First-principles data

According to harmonic transition-state theory on RPBE//rev-vdW-DF2, the splitting of adsorbed MoF6 into adsorbed MoF5 and one fluorine adatom on the silicon-terminated (10-11) plane of hexagonal MoSi2 (remark: the surface itself rearranges) has a log10 of the forward rate constant in s⁻¹ (200 °C) of 2.7, a log10 of the forward rate constant in s⁻¹ (300 °C) of 4.3, a log10 of the forward rate constant in s⁻¹ (400 °C) of 5.4, a log10 of the backward rate constant in s⁻¹ (300 °C, per site at unit coverages) of 1.4 and a log10 of the reaction probability per collision from the gas (300 °C) of -3.0.